Simulation summary

Compound; Symmetry; Case; Functional; Remark; Result
cubic cobalt nickel sulfide CoNi5S8; F-43m, no. 216; Se_S center (next to 4 Ni), Se doping level: 12.5%; r2SCAN; -; "unit-cell parameter a 9.425 Å; average distance from the dopant site to its 4 nearest neighbors 2.337 Å; atomic volume change ΔΩ/Ω0 2.149 %"
TaMnIr2; P4/mmm; Au substituting for Ir, 1 in 16; r2SCAN; -; "unit-cell parameter a 4.037 Å; c-axis lattice parameter 3.673 Å; average distance from the dopant site to its 12 nearest neighbors 2.801 Å; atomic volume change ΔΩ/Ω0 0.365 %"
orthorhombic zirconium pentatelluride; Cmcm, no. 63; P_Te center (next to 4 Te and 2 Zr), 1/30 substitution; r2SCAN+D3(BJ); -; "unit-cell parameter a 3.991 Å; cell length b 14.84 Å; c-axis lattice parameter 13.55 Å; average distance from the dopant site to its 6 nearest neighbors 2.935 Å; atomic volume change ΔΩ/Ω0 -0.975 %"
LaMn2BSi2; P4/mmm; -; r2SCAN; -; "unit-cell parameter a 3.992 Å; c-axis lattice parameter 5.505 Å"
orthorhombic ordered In0.75Al0.25P0.25Sb0.75; Pmm2, no. 25; -; r2SCAN; -; "unit-cell parameter a 4.452 Å; cell length b 4.452 Å; c-axis lattice parameter 12.59 Å"
OsTlOCl4; -; N substituting for O in a sheet, 1 in 4; r2SCAN; -; "unit-cell parameter a 3.705 Å; cell length b 7.359 Å; thickness t measured between outermost atomic centres 3.286 Å; average distance from the dopant site to its 2 nearest neighbors 1.771 Å; areal strain based on area per atom 0.797 %"
monoclinic neptunium disilicide; C2/c, no. 15; Ca_Np center, 1/8 substitution; PBEsol; -; "unit-cell parameter a 5.515 Å; cell length b 5.510 Å; c-axis lattice parameter 7.527 Å; average distance from the dopant site to its 12 nearest neighbors 3.031 Å; atomic volume change ΔΩ/Ω0 1.008 %"
tetragonal Zr8Ti15VMo8 intermetallic; I4mm, no. 107; -; r2SCAN; -; "unit-cell parameter a 9.122 Å; c-axis lattice parameter 13.81 Å"
hexagonal FeCo7 intermetallic; P-6m2, no. 187; -; r2SCAN; -; "unit-cell parameter a 2.471 Å; c-axis lattice parameter 16.36 Å; volumetric mass density 8.992 g/cm³; ⟨dNN⟩ 2.451 Å; smallest interatomic separation 2.442 Å"
orthorhombic Sr2Ni3 intermetallic; Cmce, no. 64; -; r2SCAN; -; "unit-cell parameter a 4.993 Å; cell length b 10.39 Å; c-axis lattice parameter 7.723 Å; volumetric mass density 5.823 g/cm³; ⟨dNN⟩ 2.673 Å; smallest interatomic separation 2.446 Å"
coulsonite (V2FeO4); -; Mg_Fe center, 1/4 substitution; PBEsol; -; "unit-cell parameter a 8.303 Å; average distance from the dopant site to its 4 nearest neighbors 1.952 Å; atomic volume change ΔΩ/Ω0 0.467 %"
tetragonal MgYPd2 intermetallic; P4/mmm, no. 123; Sn_Mg center, 1/8 substitution; r2SCAN; -; "unit-cell parameter a 3.395 Å; c-axis lattice parameter 6.541 Å; average distance from the dopant site to its 8 nearest neighbors 2.815 Å; atomic volume change ΔΩ/Ω0 0.688 %"
rhombohedral SnSbAs2; R3m, no. 160; Bi_Sn center, Bi doping level: 14.3%; r2SCAN+rVV10; -; "unit-cell parameter a 3.944 Å; c-axis lattice parameter 23.49 Å; average distance from the dopant site to its 3 nearest neighbors 2.743 Å; atomic volume change ΔΩ/Ω0 3.435 %"
Rh4Cu5; I4/mmm; -; r2SCAN; -; "unit-cell parameter a 7.870 Å; c-axis lattice parameter 3.684 Å; volumetric mass density 10.62 g/cm³; ⟨dNN⟩ 2.588 Å; mean Cu–neighbor distance (12 nearest neighbors) 2.613 Å"
Fr2ThAt6; Fm-3m; I substituting for At, 1 in 24; r2SCAN; -; "unit-cell parameter a 12.50 Å; mean separation between the doped site and its nearest neighbour (NN) 3.075 Å; atomic volume change ΔΩ/Ω0 -0.235 %"
Rh2ZnSn4; R-3m; Cu substituting for Zn, 1 in 4; r2SCAN; -; "unit-cell parameter a 4.301 Å; c-axis lattice parameter 26.98 Å; average distance from the dopant site to its 2 nearest neighbors 2.687 Å; atomic volume change ΔΩ/Ω0 -1.036 %"
6R-tantalum disulfide; -; Pt_Ta center (site 1 of 2), 1/8 substitution; r2SCAN+D3(BJ); -; "unit-cell parameter a 3.354 Å; c-axis lattice parameter 35.55 Å; average distance from the dopant site to its 6 nearest neighbors 2.448 Å; atomic volume change ΔΩ/Ω0 -0.006 %"
Ga3N2P; P3m1; -; r2SCAN; -; "unit-cell parameter a 3.395 Å; c-axis lattice parameter 8.454 Å; volumetric mass density 5.278 g/cm³; ⟨dNN⟩ 2.011 Å; smallest interatomic separation 1.948 Å"
rhombohedral platinum telluride Pt2Te3; R-3c, no. 167; Sb_Pt center, 1/12 substitution; r2SCAN; -; "unit-cell parameter a 6.970 Å; c-axis lattice parameter 18.43 Å; average distance from the dopant site to its 6 nearest neighbors 3.008 Å; atomic volume change ΔΩ/Ω0 3.094 %"
monoclinic BaSbGaS4; P2_1/m, no. 11; Br_S center (site 1 of 3), 1/16 substitution; PBEsol; -; "unit-cell parameter a 7.001 Å; cell length b 6.717 Å; c-axis lattice parameter 8.238 Å; mean separation between the doped site and its nearest neighbour (NN) 2.493 Å; atomic volume change ΔΩ/Ω0 2.433 %"
IrGe4; Ccce; -; r2SCAN; -; "unit-cell parameter a 5.677 Å; cell length b 10.64 Å; c-axis lattice parameter 5.728 Å; volumetric mass density 9.270 g/cm³; ⟨dNN⟩ 2.536 Å; smallest interatomic separation 2.536 Å"
orthorhombic NbRu4CuAl4 intermetallic; Amm2, no. 38; -; r2SCAN; -; "unit-cell parameter a 3.099 Å; cell length b 4.220 Å; c-axis lattice parameter 21.01 Å; volumetric mass density 8.079 g/cm³; ⟨dNN⟩ 2.573 Å; smallest interatomic separation 2.496 Å"
Cs2SiF6; Fm-3m; B substituting for Si, 1 in 4; r2SCAN; -; "unit-cell parameter a 8.835 Å; average distance from the dopant site to its 6 nearest neighbors 1.606 Å; atomic volume change ΔΩ/Ω0 -0.983 %"
orthorhombic ordered Sn0.0625Ge0.9375; Amm2, no. 38; -; r2SCAN; -; "unit-cell parameter a 4.058 Å; cell length b 8.118 Å; c-axis lattice parameter 22.87 Å"
Sn2Ge3C; Cm; -; r2SCAN; -; "unit-cell parameter a 6.911 Å; cell length b 11.90 Å; c-axis lattice parameter 3.932 Å"
K2Hg2AsSb; P3m1; -; r2SCAN; -; "unit-cell parameter a 4.712 Å; c-axis lattice parameter 10.08 Å; volumetric mass density 5.792 g/cm³; ⟨dNN⟩ 3.024 Å; smallest interatomic separation 2.720 Å"
cubic magnesium titanium oxide MgTi2O4; Fd-3m, no. 227; Ni_Ti center, Ni doping level: 25%; r2SCAN; -; "unit-cell parameter a 8.441 Å; average distance from the dopant site to its 6 nearest neighbors 2.077 Å"
orthorhombic Sc3CoAg2 intermetallic; Cmmm, no. 65; -; r2SCAN; -; "unit-cell parameter a 4.631 Å; cell length b 13.82 Å; c-axis lattice parameter 6.836 Å; volumetric mass density 6.218 g/cm³; ⟨dNN⟩ 2.772 Å; smallest interatomic separation 2.675 Å"
Al4TiGeO10; Amm2; -; HSE06; -; "unit-cell parameter a 9.548 Å; cell length b 3.576 Å; c-axis lattice parameter 9.333 Å"
TiNbCo4Ag2; P-4m2; Ta substituting for Nb, 1 in 4; r2SCAN; doubtful; "unit-cell parameter a 3.704 Å; c-axis lattice parameter 7.834 Å; average distance from the dopant site to its 12 nearest neighbors 2.683 Å; atomic volume change ΔΩ/Ω0 -0.259 %"
wolframite indium niobate; -; Mo_In center, 1/4 substitution; r2SCAN; -; "unit-cell parameter a 4.824 Å; cell length b 5.782 Å; c-axis lattice parameter 5.161 Å; average distance from the dopant site to its 6 nearest neighbors 2.111 Å; atomic volume change ΔΩ/Ω0 -0.831 %"
In7AlAs5Sb3; Pm; P substituting for Sb (site 1 of 3), 1 in 6; r2SCAN; -; "unit-cell parameter a 7.585 Å; cell length b 4.370 Å; c-axis lattice parameter 14.49 Å; average distance from the dopant site to its 4 nearest neighbors 2.571 Å; atomic volume change ΔΩ/Ω0 -1.994 %"